Calculated properties

pristine monoclinic HfO2(-111), Mo atom (bonded to O and 4 Cl, and to O of the surface) of intact adsorbed MoOCl4, coverage 0.76 per nm² | HSE06 ΔSCF on r²SCAN+rVV10 geometries (remark: its lab check passed, but had no case like this; its calibration, in a metal, may not carry over; less sure, as electrons probably drifted into a level that the hole pulls down; functionals disagree widely; less sure for a transition metal in a compound) | core-level Mo 3d5/2 binding energy (from the vacuum level of the adsorbate-free surface, calibrated to one measured line): 238.77 eV
C54-TiSi2(111) surface step SiH2I2(a) → SiHI2(a) + H(a) (Si-terminated, 10.3 CH3/nm² preadsorbed), 1.36 nm² cell | harmonic transition-state theory on r²SCAN+rVV10//rev-vdW-DF2 (remark: the same calculation in rev-vdW-DF2 missed its lab check on clean surfaces' barriers; the surface itself rearranges; the layer rearranges into a lower form than its reference; the layer has a lower arrangement that the search missed; counts from the reactant's rearranged layer; may include a further rebuilding of the surface; the barrier may be too low, as DFT didn't follow the whole path) | log10 of the forward rate constant in s⁻¹ (200 °C): -2.8 | log10 of the forward rate constant in s⁻¹ (300 °C): -0.1 | log10 of the forward rate constant in s⁻¹ (400 °C): 1.8
Ar at the Σ5 (310)[001] symmetric tilt grain boundary in bcc Mo, one solute atom per 0.78 nm² | r2SCAN (remark: this method missed its lab check) | segregation energy from a substitutional site in bulk Mo (negative if bound) (most stable site): -1.83 eV
a-InGaZnO4 terminated by OH at an areal density of 6.9 nm⁻², band of the bend of OH bonded to Ga and Mo (one mode per cell) at the reacting site before the step O-MoO2Cl* + H2O → O-MoO2(OH)* + HCl (earlier: MoO2Cl2 binds at O-H and loses Cl as HCl), 1.2 nm² cell | PBEsol (remark: not checked against measurements; one small patch, and a learned potential made the glass; rough, from few k-points) | infrared intensity (per cell, summed over both in-plane directions): 200 km/mol